compound	symmetry	theory	remark	ΔH_mix relative to BaSnO3 (Pm-3m) and CaSnO3 (Pm-3m) [meV per atom]
Sn2CaBaO6	Fm-3m, #225	rigid-ion Morse (force field)	doubtful: the cell and its end members may not have kept one structure	10.93